Calculated properties

VFeIrNi in Pmmm, +1% biaxial strain in the (001) plane, other dimensions held | DFT (PBEsol) (remark: doubtful) | DOS within ~0.2 eV of EF: 0.587 states/eV per atom | average Fermi velocity: 3.261 10⁵ m/s | spin polarization near EF: -49.07 % | maximum site-projected spin moment: 2.156 Bohr magnetons | E_strained − E_unstrained: 3.625 meV/atom | mean in-plane normal stress in the tension-positive convention: 5.173 GPa
HfTiMoPd in P4mm, +3.6% isotropic strain within the (001) plane | LDA+SOC | DOS within ~0.2 eV of EF: 0.750 states/eV per atom | average Fermi velocity: 3.374 10⁵ m/s
Cu5AgP in P4/mmm, +6.75% shear strain between [110] and [001] | MS2 | DOS within ~0.2 eV of EF: 0.346 states/eV per atom | E_strained − E_unstrained: 8.105 meV/atom | stress in shear: 3.114 GPa
Ti3Co3Si2Ge in P-6 | DFT-LDA | DOS within ~0.2 eV of EF: 0.781 states/eV per atom
Ti2IrAl5 in C2/m | DFT (PBEsol) | DOS within ~0.2 eV of EF: 0.536 states/eV per atom | shear modulus (VRH average): 67.21 GPa | VRH Young's modulus: 173.2 GPa | Hill-averaged Poisson ratio: 0.288 | longitudinal sound velocity vl (polycrystalline): 6.253 km s⁻¹ | polycrystalline shear wave velocity: 3.410 km s⁻¹
B2 rhodium aluminide, -2% isotropic strain within the (110) plane | HSEsol | DOS within ~0.2 eV of EF: 0.167 states/eV per atom | average Fermi velocity: 8.282 10⁵ m/s
Mg2NiAl in P63/mmc, +1.5% uniaxial strain parallel to [1-100] | DFT-LDA | DOS within ~0.2 eV of EF: 0.353 states/eV per atom
Sr2AuZn in P21/m, constrained to the Sr2RhZn lattice | DFT-LDA | DOS within ~0.2 eV of EF: 0.571 states/eV per atom
HfPtTe4 in C2/m | GAM | DOS within ~0.2 eV of EF: 0.353 states/eV per atom
PtTlSe in C2/m | HSE06 hybrid DFT | DOS within ~0.2 eV of EF: 0.089 states/eV per atom
BaPt2B2 in I4/mmm | MS2 | DOS within ~0.2 eV of EF: 0.264 states/eV per atom
NbWMoSe6 in P3m1 | HSE06 hybrid DFT | DOS within ~0.2 eV of EF: 0.247 states/eV per atom
TaAg5 in P-62m | HSE06 hybrid DFT | DOS within ~0.2 eV of EF: 0.306 states/eV per atom
TaFe4Hg in F-43m, constrained to the TaFe4Zn lattice | HISS | DOS within ~0.2 eV of EF: 0.423 states/eV per atom | spin polarization near EF: -30.75 % | maximum site-projected spin moment: 3.064 Bohr magnetons
Al5N2Sb3 in Cm, on the lattice of Ga5N2Sb3 | WC | DOS within ~0.2 eV of EF: 0.134 states/eV per atom
PdTa2Se6 in C2/m, constrained to the PdV2Se6 lattice | rev-vdW-DF2 | DOS within ~0.2 eV of EF: 0.471 states/eV per atom
Mo5Pt4Mn in P4/mmm | BEEF-vdW (remark: doubtful) | DOS within ~0.2 eV of EF: 0.872 states/eV per atom
TiS2 in P63/mmc | rev-vdW-DF2 | DOS within ~0.2 eV of EF: 0.376 states/eV per atom
Ti5Te4 in I4/m, -0.8% isotropic strain within the (100) plane | DFT (PBEsol) | DOS within ~0.2 eV of EF: 0.737 states/eV per atom | E_strained − E_unstrained: 1.128 meV/atom | mean in-plane normal stress in the tension-positive convention: -0.962 GPa
Mn5Ni in P4/mmm | DFT-LDA | DOS within ~0.2 eV of EF: 1.519 states/eV per atom | maximum site-projected spin moment: 0.001 Bohr magnetons
CoAg2Cu2 in I4/mmm, -1% isotropic strain within the (001) plane | HSE06 hybrid DFT | DOS within ~0.2 eV of EF: 0.225 states/eV per atom | spin polarization near EF: -7.24 % | maximum site-projected spin moment: 1.868 Bohr magnetons
CaLaCu2Si4 in Amm2 | N12 | DOS within ~0.2 eV of EF: 0.303 states/eV per atom
YZn2Al in P63/mmc | r2SCAN+SOC | DOS within ~0.2 eV of EF: 0.205 states/eV per atom
NbTiMoCo in P4mm, constrained to the HfTiMoCo lattice | DFT (PBEsol) | DOS within ~0.2 eV of EF: 0.861 states/eV per atom | average Fermi velocity: 2.420 10⁵ m/s
SrMoNO2 in P4/mmm | HSE06 hybrid DFT | DOS within ~0.2 eV of EF: 0.162 states/eV per atom
Ta2Cu3 in I4/mmm | revTPSS | DOS within ~0.2 eV of EF: 0.837 states/eV per atom
Hf6ZnBi2 in P-62m | r2SCAN meta-GGA | DOS within ~0.2 eV of EF: 0.413 states/eV per atom | shear modulus (VRH average): 60.80 GPa | VRH Young's modulus: 155.1 GPa | elastic modulus C11: 202.8 GPa | elastic modulus C12: 86.45 GPa | elastic modulus C13: 77.83 GPa
Ni2Cu2InSn in P-6m2 | r2SCAN meta-GGA | DOS within ~0.2 eV of EF: 0.331 states/eV per atom
LiCo3C in Pm-3m | MS-PBEl | DOS within ~0.2 eV of EF: 0.310 states/eV per atom | spin polarization near EF: -14.31 % | maximum site-projected spin moment: 1.612 Bohr magnetons
ZrNb2Si2C5 in P3m1 | vdW-DF2 | DOS within ~0.2 eV of EF: 0.389 states/eV per atom
Nb2Co7 in C2/m | MGGAC | DOS within ~0.2 eV of EF: 0.999 states/eV per atom | spin polarization near EF: -44.91 % | maximum site-projected spin moment: 1.717 Bohr magnetons
Ni2AuAl4 in R-3m, constrained to the Ni2CuAl4 lattice | r2SCAN meta-GGA | DOS within ~0.2 eV of EF: 0.432 states/eV per atom